Calculated properties

* Zr$_3$Te(100) [I-4] deposited on CaF$_2$(110) [Fm-3m]: r2SCAN+rVV10 with HSE06 band edges (remark: this method failed a lab check: a barrier's change between two metals on one substrate) n-type Schottky barrier 2.10 eV, p-type Schottky barrier 7.39 eV
* 1L-InSe on an Al(111) electrode: r2SCAN+rVV10 with HSE06 band edges (remark: this method failed a lab check: a barrier's change between two contacts, against spectra) n-type Schottky barrier 0.203 eV, p-type Schottky barrier 2.21 eV
* Pt(100) [Fm-3m] deposited on InN(10-10) [P6$_3$mc], lattice match 3: r2SCAN+rVV10 with HSE06 band edges (remark: this method failed a lab check: a barrier's change between two metals on one substrate) n-type Schottky barrier -0.457 eV, p-type Schottky barrier 1.14 eV
* Fd-3m Pd13Te3(100) on Fm-3m NaBr(100): r2SCAN+rVV10 with HSE06 band edges (remark: this method failed a lab check: a barrier's change between two metals on one substrate) n-type Schottky barrier 1.80 eV, p-type Schottky barrier 3.54 eV
* NiSb$_2$(101) [Pnnm] deposited on AlSb(110) [F-43m]: r2SCAN+rVV10 with HSE06 band edges (remark: this method failed a lab check: a barrier's change between two metals on one substrate) n-type Schottky barrier 1.05 eV, p-type Schottky barrier 0.506 eV
* TaRu(101) [P4/mmm] deposited on AlN(11-20) [P6$_3$mc]: r2SCAN+rVV10 with HSE06 band edges (remark: this method failed a lab check: a barrier's change between two metals on one substrate) n-type Schottky barrier 2.78 eV, p-type Schottky barrier 2.87 eV
* Ru(10-10) [P6$_3$/mmc] deposited on Mg$_3$NF$_3$(100) [Pm-3m]: r2SCAN+rVV10 with HSE06 band edges (remark: this method failed a lab check: a barrier's change between two metals on one substrate) n-type Schottky barrier 2.47 eV, p-type Schottky barrier 3.02 eV
* Cmce Ga(100) on Fd-3m C(111), fit 2: r2SCAN+rVV10 with HSE06 band edges (remark: this method failed a lab check: a barrier's change between two metals on one substrate) n-type Schottky barrier 4.15 eV, p-type Schottky barrier 1.16 eV
* Cmcm YGe3(001) on F-43m BAs(111)B: r2SCAN+rVV10 with HSE06 band edges (remark: this method failed a lab check: a barrier's change between two metals on one substrate) n-type Schottky barrier 1.57 eV, p-type Schottky barrier 0.183 eV
* 1L-PtSe$_2$ on a Ta$_2$Se electrode: r2SCAN+rVV10 with HSE06 band edges (remark: this method failed a lab check: a barrier's change between two contacts, against spectra) n-type Schottky barrier 0.407 eV, p-type Schottky barrier 1.33 eV
* Pm-3m ScRh3(110) on F-43m GaP(110): r2SCAN+rVV10 with HSE06 band edges (remark: this method failed a lab check: a barrier's change between two metals on one substrate) n-type Schottky barrier 1.31 eV, p-type Schottky barrier 0.905 eV
* Cr$_5$B$_3$(101) [I4/mcm] deposited on AlGaAs$_2$(112) [P-4m2] [zincblende (110)]: r2SCAN+rVV10 with HSE06 band edges (remark: this method failed a lab check: a barrier's change between two metals on one substrate) n-type Schottky barrier 0.945 eV, p-type Schottky barrier 0.805 eV